Co4Ga (P-1)
functional: r2SCAN meta-GGA
elastic constant C45: -8.8 GPa
elastic constant C46: 50.6 GPa
elastic constant C56: 0.8 GPa

C24H20Br2N2O4 (P-1)
functional: r2SCAN+rVV10
elastic constant C11: 21.8 GPa
elastic constant C12: 6.1 GPa
elastic constant C13: 9.1 GPa
elastic constant C22: 21.2 GPa
elastic constant C23: 7.3 GPa
elastic constant C33: 16.5 GPa

BaMg11 (I4_1/amd)
functional: r2SCAN meta-GGA
elastic constant C11: 72.2 GPa
elastic constant C12: 15.3 GPa
elastic constant C13: 12.6 GPa
elastic constant C33: 76.3 GPa
elastic constant C44: 28.6 GPa
elastic constant C66: 22.7 GPa

La6SnS5 (C2/m)
functional: r2SCAN+rVV10
elastic constant C11: 130 GPa
elastic constant C12: 41.4 GPa
elastic constant C13: 59.5 GPa
elastic constant C22: 131 GPa
elastic constant C23: 59.3 GPa
elastic constant C33: 112 GPa

HfTiNiRh (F-43m)
functional: r2SCAN meta-GGA
elastic constant C11: 187 GPa
elastic constant C12: 165 GPa
elastic constant C44: 28.5 GPa

BaIrIn (C2/m)
functional: r2SCAN meta-GGA
elastic constant C44: 21.8 GPa
elastic constant C55: 14.2 GPa
elastic constant C66: 36.5 GPa
elastic constant C15: 6.4 GPa
elastic constant C25: 7.0 GPa
elastic constant C35: -12.3 GPa

C16H12CdN10O6 (P-1)
functional: r2SCAN+rVV10
elastic constant C45: -0.8 GPa
elastic constant C46: -4.3 GPa
elastic constant C56: 1.2 GPa

Ca2MnTaO6 (P2_1/m)
functional: r2SCAN+U
elastic constant C44: 102 GPa
elastic constant C55: 72.6 GPa
elastic constant C66: 88.0 GPa
elastic constant C15: 27.9 GPa
elastic constant C25: -2.7 GPa
elastic constant C35: 28.1 GPa

Zn2Si2As3P (C2)
functional: r2SCAN meta-GGA
elastic constant C46: 0.9 GPa

NaCdAsO4 (Pnma)
functional: r2SCAN meta-GGA
elastic constant C11: 112 GPa
elastic constant C12: 63.2 GPa
elastic constant C13: 59.3 GPa
elastic constant C22: 125 GPa
elastic constant C23: 52.9 GPa
elastic constant C33: 136 GPa

ScTiO (P4/nmm)
functional: r2SCAN meta-GGA
elastic constant C11: 226 GPa
elastic constant C12: 87.0 GPa
elastic constant C13: 123 GPa
elastic constant C33: 220 GPa
elastic constant C44: 98.7 GPa
elastic constant C66: 83.6 GPa

TbCoGa5 (P4/mmm)
functional: r2SCAN meta-GGA
elastic constant C11: 194 GPa
elastic constant C12: 40.1 GPa
elastic constant C13: 54.8 GPa
elastic constant C33: 191 GPa
elastic constant C44: 58.4 GPa
elastic constant C66: 55.1 GPa

Ca3P3N7 (P2/c)
functional: r2SCAN meta-GGA
elastic constant C44: 25.1 GPa
elastic constant C55: 107 GPa
elastic constant C66: 50.6 GPa
elastic constant C15: -35.2 GPa
elastic constant C25: 15.9 GPa
elastic constant C35: -52.1 GPa

SmTiO3Cl (C2/m)
functional: r2SCAN meta-GGA
elastic constant C46: 2.7 GPa

Rb3TcH8 (I-42m)
functional: r2SCAN meta-GGA
elastic constant C11: 48.9 GPa
elastic constant C12: 9.7 GPa
elastic constant C13: 16.6 GPa
elastic constant C33: 36.3 GPa
elastic constant C44: 12.4 GPa
elastic constant C66: 6.7 GPa

Ca2ZrNbN4 (P2/m)
functional: r2SCAN meta-GGA
elastic constant C44: 133 GPa
elastic constant C55: 130 GPa
elastic constant C66: 154 GPa
elastic constant C15: -10.2 GPa
elastic constant C25: 11.5 GPa
elastic constant C35: -1.9 GPa